Calculated properties

α-quartz SiO2 in P3221, Hf on Si's site next to a vacancy of O, charge -1, spin 1/2, about C1 symmetry, nucleus: O with 1 Si at 1.58 Å and 1 Hf at 1.97 Å, 1.97 Å from the atom with the most spin
functional: hybrid DFT (HSE06)
remark: a lower, rearranged state exists
¹⁷O HFC principal value A_ii (lowest in magnitude): 3.02 MHz
¹⁷O principal hyperfine coupling constant (middle by magnitude): 4.17 MHz
¹⁷O A-tensor eigenvalue of largest magnitude: -9.10 MHz
core correction A_1c to the ¹⁷O Fermi-contact hyperfine coupling: 1.84 MHz

monoclinic hafnium(IV) oxide, Mo interstitial, charge +3, spin 1/2, about C1 symmetry, nucleus: O with 3 Hf at 2.12 to 2.38 Å and 1 Mo at 2.15 Å, 2.15 Å from the atom with the most spin
functional: hybrid DFT (HSE06)
¹⁷O HFC principal value A_ii (lowest in magnitude): 1.76 MHz
¹⁷O principal hyperfine coupling constant (middle by magnitude): 4.42 MHz
¹⁷O A-tensor eigenvalue of largest magnitude: -7.81 MHz
core correction A_1c to the ¹⁷O Fermi-contact hyperfine coupling: 1.46 MHz